{"formula": "ordered Mg0.5Hg0.5S", "sg": "R3m", "case": "+1.5% equibiaxial strain in (0001)", "xc": "vdW-DF-cx", "lowest optical phonon frequency at Γ (imaginary shown as negative) [cm^-1]": 45.21}
{"formula": "SnSSe", "case": "atomically thin sheet, strained +2.4% along both in-plane axes", "xc": "rev-vdW-DF2", "remark": "doubtful", "EA [eV]": 5.41}